Computed values

Crystal, Space group, Method, Relative contribution of selenium p orbitals to the density of states at the Fermi energy [%]
Mg₂RhSe₄, Imma, r2SCAN, 78
NiSe₂, P3̄m1, r2SCAN+rVV10, 57
spinel CuCr₂Se₄, -, r2SCAN+rVV10, 64
LiNiSe₂, P3̄m1, r2SCAN+rVV10, 71